Simulation summary

- Cu3Au-type Pt$_3$Ti, Pt-site Li (LiPt), 1/24 substitution: MACE-MPA-0 (machine-learned potential) substitution energy 0.62 eV
- GePd$_2$ (P31m): DFT (PBEsol) density of states within about 0.4 eV of the Fermi level 0.231 states/eV per atom
- Al$_3$La$_2$SiZn$_4$ (P$\bar{4}$m2), neutral vacancy on the Si sublattice (VSi), supercell of 40 atoms: r2SCAN meta-GGA density of states within about 0.4 eV of the Fermi level 0.301 states/eV per atom
- GeSiTi (Pm): DFT (PBEsol) (remark: doubtful: the average over energy may be far from the value at the Fermi level itself, and can even change the other way) density of states within about 0.4 eV of the Fermi level 0.318 states/eV per atom
- CrB-type yttrium monosilicide (Cmcm), Y-site Hf (HfY), 1/16 substitution: DFT-LDA (remark: doubtful: it includes the strain energy of another functional's geometry) substitution energy 0.56 eV
- Sr3PbTe4 (Pmmm), neutral Te interstitial, 32-atom cell, from the pure elements: DFT (PBEsol) defect formation energy 2.21 eV
- Al$_2$CoCuNi (P3m1), Cu-site Li (LiCu), 1/6 substitution: SCAN+rVV10 (remark: doubtful: it includes the strain energy of another functional's geometry) substitution energy 0.47 eV
- Sc2AgAl2 (P4/mbm), neutral Al interstitial, 30-atom cell, from the pure elements: mBEEF (remark: doubtful: it includes the strain energy of another functional's geometry) defect formation energy -0.18 eV
- Ge$_2$Ir$_2$TaV (Pm), neutral Ir-on-Ta antisite defect (Ir$_{Ta}$) (site 2 of 4), supercell of 48 atoms: DD-RSH-CAM theoretical widest gap near the Fermi level 0.805 eV, theoretical gap between filled and empty levels 0.805 eV
- FeIrB (Fdd2), (010) surface, 9.7 Å film: r²SCAN+rVV10 net moment 1.00 μB per atom
- Ni$_2$VZn (P4/mmm), Zn-site Al (Al$_{Zn}$), 1/8 substitution: r²SCAN+SOC substitution energy -0.69 eV
- As$_4$Ga$_3$In$_3$Sb$_2$ (Pm), As-site Se (SeAs) (site 4 of 4), 1/8 substitution: r2SCAN meta-GGA lattice constant a 7.443 Å, lattice constant b 4.315 Å, lattice constant c 10.50 Å, mean distance from the doped site to its 4 nearest neighbours 2.671 Å, change in volume per atom 1.539 %